Task: estimate the HSE06 ΔSCF on r2SCAN+rVV10 geometries result for a surface Zr atom (bonded to 6 O; 1.2 Å below the adsorbate-free surface's top heavy atom) beside the adsorbed product of the step O-H* + (O)2Zr(C5H5)(NMe2)* → (O)3Zr(C5H5)* + HNMe2 (earlier: ZrCp(NMe2)3 binds at O-H and loses NMe2 as HNMe2, then the grafted group loses NMe2 as HNMe2 to another O-H) on ZrO2(-111) (monoclinic, hydroxylated, bridging OH at 4.5 nm⁻²) (coverage = 0.75/nm2) (remark: its lab check passed, but had no case like this; its calibration, in a metal, may not carry over; the product may have lower forms; less sure for a transition metal in a compound).
Answer: Zr 3d5/2 core-level binding energy (CLBE, from the surface's pre-adsorption vacuum level, aligned to one measured peak) 186.76 eV